[HSE] low quartz (silica), pair made of Ge substituting for Si and interstitial Na, total magnetic moment 0 μB for q = +1 and 1 μB for q = 0, metastable configuration at q = 0 (remark: one charge is never the lowest (negative U); such energies were too low in their lab check): vertical photoionization energy (electron release from charge 0) = 4.29 eV, vertical emission energy if radiative (hole capture at charge 0) = 3.53 eV
[r²SCAN] beta-Ga2O3 (C2/m), Ta on Ga's site, on the Ga site with 6 O neighbours at a mean 2.00 Å, net spin 0 μB at charge +2 and 1 μB at charge +1 (remark: one charge would lose its carrier to a band; such energies were too low in their lab check): vertical photoionization energy (electron release from charge +1) = 0.91 eV
[r²SCAN] hexagonal La2O3 (P-3m1), N on O's site, net spin 2 μB at charge +3 and 1 μB at charge +2 (remark: one charge is never the lowest (negative U); the host also self-traps holes; such energies were too low in their lab check): vertical photoionization energy (hole release from charge +3) = 2.06 eV
[HISS] B1 magnesium oxide, Hg substituting for Mg, spin-polarized, total moment 1 μB at charge state -1 and 0 μB at charge state -2 (remark: such values missed their lab check): vertical photoionization energy (electron release from charge -2) = 2.41 eV, vertical emission energy if radiative (hole capture at charge -2) = 5.40 eV
[HSE] monoclinic hafnium oxide, pair made of an O-site vacancy and an O-site vacancy, O sites: CN = 4 to Hf, d_avg = 2.20 Å, and CN = 4 to Hf, d_avg = 2.20 Å, M = 1 μB (q = -1), 0 μB (q = -2) (remark: the spin is unsure; such energies were too low in their lab check): vertical photoionization energy (electron release from charge -2) = 1.04 eV
[r²SCAN] 4H-SiC (P63mc), C on Si's site next to interstitial F, on the hexagonal site of Si, net spin 1 μB at charge 0 and 0 μB at charge -1, in a metastable form at charge -1 (remark: one charge is never the lowest (negative U); the pair isn't bound at some charges; such energies were too low in their lab check): vertical photoionization energy (electron release from charge -1) = 1.06 eV, vertical emission energy if radiative (hole capture at charge -1) = 1.54 eV
[r²SCAN] wurtzite aluminum nitride, pair made of Si substituting for Al and a N-site vacancy, total magnetic moment 1 μB for q = -1 and 0 μB for q = -2, metastable configuration at q = -1 (remark: one charge is never the lowest (negative U); such energies were too low in their lab check): vertical photoionization energy (electron release from charge -2) = 1.93 eV, vertical emission energy if radiative (hole capture at charge -2) = 2.98 eV